Calculated properties

Within LDA, AgAuCa2 (space group P4/mmm) is found to have a D(E) averaged from about 0.2 eV below to about 0.2 eV above E_F of 0.645 states/eV per atom and a ⟨v_F⟩ of 6.573 10⁵ m/s.
Tl4GeBi2S (space group I-42m) was studied in LDA, where its D(E) averaged from about 0.2 eV below to about 0.2 eV above E_F equals 0.224 states/eV per atom.
TaBa2O4 (space group I4/mmm) (P = 6 GPa) was studied in BLYP, where its D(E) averaged from about 0.2 eV below to about 0.2 eV above E_F equals 0.365 states/eV per atom.
Within LDA, AgNi5 (space group P4/mmm) (lattice fixed to that of Pd5Ag) (remark: doubtful: a control may not isolate what it is meant to, or may not be quite as described) is found to have a D(E) averaged from about 0.2 eV below to about 0.2 eV above E_F of 1.795 states/eV per atom, a spin polarization around the Fermi energy of -77.97 % and a largest atomic spin magnetic moment of 0.710 μ_B.
Within rSCAN, Zr3O (space group R-3c) (lattice fixed to that of Zr3N) is found to have a D(E) averaged from about 0.2 eV below to about 0.2 eV above E_F of 0.382 states/eV per atom.
ZnCuY (space group Cmcm) was studied in PBEsol, where its D(E) averaged from about 0.2 eV below to about 0.2 eV above E_F equals 0.648 states/eV per atom, its VRH shear modulus G equals 37.08 GPa, its Young's modulus E in the Hill approximation equals 97.32 GPa, its isotropically averaged Drude plasma energy equals 4.524 eV, its (ρλ)_avg over directions equals 13.36 10⁻¹⁶ Ω m² and its polycrystalline Poisson's ratio ν (Hill average) equals 0.312.
Within PBEsol, ZrMo4N4 (space group I4/m) is found to have a D(E) averaged from about 0.2 eV below to about 0.2 eV above E_F of 0.475 states/eV per atom.
Al6CoLa (space group P4/mmm) was studied in PBEsol, where its D(E) averaged from about 0.2 eV below to about 0.2 eV above E_F equals 0.416 states/eV per atom, its VRH shear modulus G equals 54.99 GPa, its Young's modulus E in the Hill approximation equals 137.4 GPa, its elastic stiffness constant C11 equals 159.4 GPa, its elastic stiffness constant C12 equals 54.82 GPa and its elastic stiffness constant C13 equals 58.20 GPa.
Within LDA (VWN), Ti2ZrB2 (space group I4/mmm) is found to have a D(E) averaged from about 0.2 eV below to about 0.2 eV above E_F of 0.803 states/eV per atom.
Al4GaNAs4 (space group Imm2) (P = 6 GPa) was studied in PBEsol, where its D(E) averaged from about 0.2 eV below to about 0.2 eV above E_F equals 0.027 states/eV per atom.
Within r2SCAN, Mn3V2Ti (space group P4/mmm) (lattice fixed to that of TiNb2Mn3) (remark: doubtful) is found to have a D(E) averaged from about 0.2 eV below to about 0.2 eV above E_F of 0.717 states/eV per atom, a spin polarization around the Fermi energy of -14.50 % and a largest atomic spin magnetic moment of 2.940 μ_B.
Within optB88-vdW, TiAuB (space group Cmcm) is found to have a D(E) averaged from about 0.2 eV below to about 0.2 eV above E_F of 0.384 states/eV per atom.
Within PBEsol+SOC, Al2Ru2LaB (space group P4/mmm) is found to have a D(E) averaged from about 0.2 eV below to about 0.2 eV above E_F of 0.356 states/eV per atom.
Within HSE06, vanadium monoselenide (VSe) (space group P-6m2) is found to have a D(E) averaged from about 0.2 eV below to about 0.2 eV above E_F of 0.528 states/eV per atom.
Pt2NbSe4Te2 (space group C2/m) (lattice fixed to that of VPt2Se4Te2) was studied in r²SCAN+rVV10, where its D(E) averaged from about 0.2 eV below to about 0.2 eV above E_F equals 0.773 states/eV per atom.
AlZn2Mo (space group P4/mmm) (applied [100]–[001] shear of +3%) was studied in r²SCAN+rVV10, where its D(E) averaged from about 0.2 eV below to about 0.2 eV above E_F equals 0.546 states/eV per atom, its ⟨v_F⟩ equals 3.816 10⁵ m/s, its elastic strain energy equals 4.545 meV/atom and its tangential stress equals 3.400 GPa.
Ti2Nb2CN3 (space group Amm2) was studied in PBEsol, where its D(E) averaged from about 0.2 eV below to about 0.2 eV above E_F equals 0.726 states/eV per atom, its VRH shear modulus G equals 159.7 GPa, its Young's modulus E in the Hill approximation equals 403.7 GPa, its polycrystalline Poisson's ratio ν (Hill average) equals 0.264, its longitudinal wave speed c_L in a polycrystal equals 8.584 km s⁻¹ and its isotropic aggregate V_S equals 4.861 km s⁻¹.
ordered Ta0.5Nb0.5Mo (space group C2/m) was studied in r2SCAN, where its D(E) averaged from about 0.2 eV below to about 0.2 eV above E_F equals 0.689 states/eV per atom, its ⟨v_F⟩ equals 6.624 10⁵ m/s, its isotropically averaged Drude plasma energy equals 7.831 eV and its (ρλ)_avg over directions equals 6.831 10⁻¹⁶ Ω m².
Within r2SCAN, Al4InAuY (space group P4/mmm) (lattice fixed to that of YRhInAl4) is found to have a D(E) averaged from about 0.2 eV below to about 0.2 eV above E_F of 0.254 states/eV per atom.
AlIr2TaCa (space group I-4m2) was studied in WC, where its D(E) averaged from about 0.2 eV below to about 0.2 eV above E_F equals 0.655 states/eV per atom.
Within r2SCAN, ZnLiRbF6 (space group P312) (remark: doubtful: two programs disagree under PBEsol) is found to have a D(E) averaged from about 0.2 eV below to about 0.2 eV above E_F of 1.140 states/eV per atom.
Within HSE06, Sc4La (space group I4/m) is found to have a D(E) averaged from about 0.2 eV below to about 0.2 eV above E_F of 1.218 states/eV per atom.
Within rev-vdW-DF2, PbHgCu2Te4 (space group I-42m) is found to have a D(E) averaged from about 0.2 eV below to about 0.2 eV above E_F of 0.324 states/eV per atom.
Within HSE06, RbCrSe2 (space group I-4m2) is found to have a D(E) averaged from about 0.2 eV below to about 0.2 eV above E_F of 0.238 states/eV per atom, a spin polarization around the Fermi energy of 100 % and a largest atomic spin magnetic moment of 3.267 μ_B.